Hg$_2$Fr$_3$F$_9$ in P$\bar{3}$m1
functional: r2SCAN
formation energy per atom: -2.02 eV atom⁻¹

BiLa$_3$Sb$_2$ in Immm
functional: r2SCAN+rVV10
formation energy per atom: -1.45 eV atom⁻¹

Cu$_6$BaTe$_6$S in P2
functional: r2SCAN
formation energy per atom: -0.40 eV atom⁻¹

Cu$_2$LaSb$_2$O$_4$Te$_2$ in I4/mmm
functional: r2SCAN+rVV10
formation energy per atom: -1.45 eV atom⁻¹

Ru$_2$ErSi$_2$ in I4/mmm
functional: r2SCAN
formation energy per atom: -0.97 eV atom⁻¹

Cr$_2$Ca$_3$O$_7$ in Cmc2$_1$
functional: r2SCAN+U
formation energy per atom: -2.75 eV atom⁻¹

GaCa$_3$O in Pm$\bar{3}$m
functional: r2SCAN
formation energy per atom: -1.52 eV atom⁻¹

Cs$_3$PuO$_4$(OH)$_2$·3H$_2$O in C2/c
functional: r2SCAN
formation energy per atom: -1.61 eV atom⁻¹